DFT results

According to r²SCAN+rVV10 shifted to the HSE06 gap, C₅H₅BF₃NO [P1̄, no. 2] has a calculated onset above band gap of 0.41 eV, an onset of direct absorption at 10 per μm of 3.86 eV, a direct absorption at 589 nm of 0.00 per μm and an efficiency of an ideal solar cell 0.5 μm thick by direct absorption of 0.2 %.
At the r²SCAN+rVV10 shifted to the HSE06 gap level, Ga1 Na1 P2 Se6 [P3̄1c, no. 163] shows a calculated onset above band gap of 0.37 eV, an onset of direct absorption at 10 per μm of 2.83 eV, a direct absorption at 589 nm of 0.11 per μm and an efficiency of an ideal solar cell 0.5 μm thick by direct absorption of 14.2 %.
At the r²SCAN+U shifted to the HSE06 gap level, Cr1 Mo1 O6 Ti1 [P4₂nm, no. 102] shows a calculated onset above band gap of 0.12 eV, an onset of direct absorption at 10 per μm of 2.16 eV, a direct absorption at 589 nm of 7.2 per μm and an efficiency of an ideal solar cell 0.5 μm thick by direct absorption of 27.2 %.
According to r²SCAN shifted to the HSE06 gap, Li3 S8 Sn1 Y3 [R3̄m, no. 166] has a calculated onset above band gap of 0.19 eV, an onset of direct absorption at 10 per μm of 3.46 eV, a direct absorption at 589 nm of 1.5 per μm and an efficiency of an ideal solar cell 0.5 μm thick by direct absorption of 19.9 %.
At the r²SCAN shifted to the HSE06 gap level, Ag2 Ge1 Pb1 S4 [Ama2, no. 40] shows a calculated onset above band gap of 0.13 eV, an onset of direct absorption at 10 per μm of 3.05 eV, a direct absorption at 589 nm of 0.00 per μm and an efficiency of an ideal solar cell 0.5 μm thick by direct absorption of 13.3 %.
At the r²SCAN+rVV10 shifted to the HSE06 gap level, Ag1 Gd1 S1 Se2 Sr1 [Cmcm, no. 63] shows a calculated onset above band gap of 0.44 eV, an onset of direct absorption at 10 per μm of 3.20 eV, a direct absorption at 589 nm of 0.00 per μm and an efficiency of an ideal solar cell 0.5 μm thick by direct absorption of 7.0 %.
At the r²SCAN shifted to the HSE06 gap level, LiSrP [P63/mmc] shows a calculated onset above band gap of 0.13 eV, an onset of direct absorption at 10 per μm of 2.93 eV, a direct absorption at 589 nm of 0.00 per μm and an efficiency of an ideal solar cell 0.5 μm thick by direct absorption of 17.0 %.
At the r²SCAN+U shifted to the HSE06 gap level, Mn2 O4 V1 [P1, no. 1] shows a calculated onset above band gap of 0.05 eV, an onset of direct absorption at 10 per μm of 1.65 eV, a direct absorption at 589 nm of 25 per μm and an efficiency of an ideal solar cell 0.5 μm thick by direct absorption of 31.8 %.
At the r²SCAN+U shifted to the HSE06 gap level, Cu1 F5 Ni1 [Immm, no. 71] shows a calculated onset above band gap of 0.18 eV, an onset of direct absorption at 10 per μm of 2.80 eV, a direct absorption at 589 nm of 0.00 per μm and an efficiency of an ideal solar cell 0.5 μm thick by direct absorption of 8.0 %.
According to r²SCAN+U shifted to the HSE06 gap, Co1 F8 Na3 Tl3 [R3̄m, no. 166] has a calculated onset above band gap of 0.75 eV, an onset of direct absorption at 10 per μm of 3.66 eV, a direct absorption at 589 nm of 0.00 per μm and an efficiency of an ideal solar cell 0.5 μm thick by direct absorption of 4.1 %.
According to r²SCAN+rVV10 shifted to the HSE06 gap, Cl2 I2 Pd1 Rb2 [Pmm2, no. 25] has a calculated onset above band gap of 0.80 eV, an onset of direct absorption at 10 per μm of 3.06 eV, a direct absorption at 589 nm of 0.00 per μm and an efficiency of an ideal solar cell 0.5 μm thick by direct absorption of 5.5 %.
At the r²SCAN shifted to the HSE06 gap level, Cs2 O7 P2 Yb1 [Cm, no. 8] shows a calculated onset above band gap of 0.15 eV, an onset of direct absorption at 10 per μm of 4.29 eV, a direct absorption at 589 nm of 0.00 per μm and an efficiency of an ideal solar cell 0.5 μm thick by direct absorption of 10.0 %.
According to r²SCAN+rVV10 shifted to the HSE06 gap, Cs3 Np1 Se4 [Cmmm, no. 65] has a calculated onset above band gap of 0.16 eV, an onset of direct absorption at 10 per μm of 1.52 eV, a direct absorption at 589 nm of 9.6 per μm and an efficiency of an ideal solar cell 0.5 μm thick by direct absorption of 27.4 %.
According to r²SCAN shifted to the HSE06 gap, Am1 O3 Ra1 [R3̄c, no. 167] has a calculated onset above band gap of 0.39 eV, an onset of direct absorption at 10 per μm of 2.88 eV, a direct absorption at 589 nm of 0.00 per μm and an efficiency of an ideal solar cell 0.5 μm thick by direct absorption of 5.6 %.
At the r²SCAN+rVV10 shifted to the HSE06 gap level, Ag1 Cr1 Sr1 Te3 [P2₁/m, no. 11] shows a calculated onset above band gap of 0.40 eV, an onset of direct absorption at 10 per μm of 1.46 eV, a direct absorption at 589 nm of 21 per μm and an efficiency of an ideal solar cell 0.5 μm thick by direct absorption of 11.2 %.
According to r²SCAN+U shifted to the HSE06 gap, RaFeOsO6 [P312] has a calculated onset above band gap of 0.01 eV, an onset of direct absorption at 10 per μm of 2.45 eV, a direct absorption at 589 nm of 3.4 per μm and an efficiency of an ideal solar cell 0.5 μm thick by direct absorption of 29.9 %.
At the r²SCAN+U shifted to the HSE06 gap level, Ba1 Ca1 Fe4 O7 [Cc, no. 9] shows a calculated onset above band gap of 0.05 eV, an onset of direct absorption at 10 per μm of 3.79 eV, a direct absorption at 589 nm of 0.00 per μm and an efficiency of an ideal solar cell 0.5 μm thick by direct absorption of 12.8 %.
According to r²SCAN+rVV10 shifted to the HSE06 gap, Au1 Nd1 Sr1 Te3 [Cmcm, no. 63] (remark: 4f levels left out) has a calculated onset above band gap of 0.33 eV, an onset of direct absorption at 10 per μm of 2.44 eV, a direct absorption at 589 nm of 5.0 per μm and an efficiency of an ideal solar cell 0.5 μm thick by direct absorption of 22.4 %.
At the r²SCAN shifted to the HSE06 gap level, Sr₂AlTaO₆ (strontium aluminum tantalate) [P4/mmm, no. 123] shows a calculated onset above band gap of 2.32 eV, an onset of direct absorption at 10 per μm of 4.96 eV, a direct absorption at 589 nm of 0.00 per μm and an efficiency of an ideal solar cell 0.5 μm thick by direct absorption of 0.0 %.
At the r²SCAN+rVV10 shifted to the HSE06 gap level, Mn1 Sb4 Se7 [Cm, no. 8] shows a calculated onset above band gap of 0.05 eV, an onset of direct absorption at 10 per μm of 1.44 eV, a direct absorption at 589 nm of 39 per μm and an efficiency of an ideal solar cell 0.5 μm thick by direct absorption of 28.2 %.
According to r²SCAN+rVV10 shifted to the HSE06 gap, Se4 Te1 Tl2 [C2/m, no. 12] has a calculated onset above band gap of 0.20 eV, an onset of direct absorption at 10 per μm of 1.47 eV, a direct absorption at 589 nm of 25 per μm and an efficiency of an ideal solar cell 0.5 μm thick by direct absorption of 22.2 %.
At the r²SCAN+U shifted to the HSE06 gap level, Mg30NiNbO32 [P4/mmm] shows a calculated onset above band gap of 0.00 eV, an onset of direct absorption at 10 per μm of 6.80 eV, a direct absorption at 589 nm of 0.00 per μm and an efficiency of an ideal solar cell 0.5 μm thick by direct absorption of 2.9 %.
According to r²SCAN+rVV10 shifted to the HSE06 gap, Mn9 Te8 [P1, no. 1] has a calculated onset above band gap of 0.05 eV, an onset of direct absorption at 10 per μm of 0.47 eV, a direct absorption at 589 nm of 35 per μm and an efficiency of an ideal solar cell 0.5 μm thick by direct absorption of 7.5 %.
According to r²SCAN shifted to the HSE06 gap, Li1 Rh4 Sb4 Ta3 [I4̄2m, no. 121] has a calculated onset above band gap of 0.78 eV, an onset of direct absorption at 10 per μm of 2.43 eV, a direct absorption at 589 nm of 4.3 per μm and an efficiency of an ideal solar cell 0.5 μm thick by direct absorption of 12.4 %.